Computed values

We ran r²SCAN+rVV10 on the etch step (*N)3SiF + HF(g) + HF(g) → (*N)2SiF2 + *NH + HF(g) (HF breaking the Si-N back bond, with a second HF as the proton's relay) on amorphous Si₃N₄ surface bearing 4.3 fluorine atoms and 4.3 NH groups per square nanometer (at the Si that starts bonded to F at 1.58, N at 1.73, N at 1.77 and N at 1.80 Å, whose 1.80 Å bond breaks, 1.16 nm² cell) (remark: one patch of a glass that a learned potential made; one site of one small amorphous model; the surface is metastable, as it has a lower form) and found that its HOMO level of the slab before the etch step (E_vac = 0) is -6.24 eV, its energy of the lowest unoccupied state of the initial slab, referenced to vacuum is -2.20 eV, its outward dipole moment of the cell at the TS relative to the unreacted surface is -0.44 e Å and its q_Hirshfeld(reacting N, TS) is -0.25 e.

We ran r²SCAN+rVV10 on the etch step (*Si)(*SiH)2SiH + H2(g) → (*Si)(*SiH)SiH2 + *SiH2 (H2 breaking the Si-Si chain bond) on Si(110), with one H on each top Si atom (1.25 nm² cell) (remark: its k-points omit Γ, so the gap may be too wide) and found that its HOMO level of the slab before the etch step (E_vac = 0) is -5.31 eV and its energy of the lowest unoccupied state of the initial slab, referenced to vacuum is -3.23 eV.

We ran r²SCAN+rVV10 on the etch step (*O)SiF3 + HCl(g) → *OH + SiClF3(g) (HCl breaking the last Si-O back bond) on α-cristobalite SiO₂(101) surface with 4.9 single silanols/nm² (1.63 nm² cell) and found that its HOMO level of the slab before the etch step (E_vac = 0) is -8.28 eV, its energy of the lowest unoccupied state of the initial slab, referenced to vacuum is -1.60 eV, its E_HOMO of the reacted slab (E_vac = 0, any gas product removed) is -8.32 eV and its bottom of the slab's unoccupied states relative to vacuum at the end of the step, with any evolved gas removed is -1.60 eV.

When the reaction Bi (adatom) + Ge (top layer) → Bi (top layer) + Ge (adatom) (incorporation of an adatom) on clean Si(001)-2×1, with its top layer of Ge (2.36 nm² cell) is calculated with r²SCAN+rVV10 (remark: its k-points omit Γ, so the gap may be too wide), the highest occupied level of the slab (with Bi as an adatom, relative to vacuum) is -4.96 eV, the lowest unoccupied level of the slab (with Bi as an adatom, relative to vacuum) is -4.35 eV, the highest occupied level of the slab (with Bi in the top layer, and the Ge atom that it displaced as an adatom nearby, relative to vacuum) is -5.17 eV and the lowest unoccupied level of the slab (with Bi in the top layer, and the Ge atom that it displaced as an adatom nearby, relative to vacuum) is -4.63 eV.